Compound & Symmetry & Method & Volume [Å³ per atom] \\
\hline
Hf-Zr-Mo-W compound HfZrMo$_3$W & R3m, rhombohedral & SevenNet-0 (machine-learned potential) & 18 \\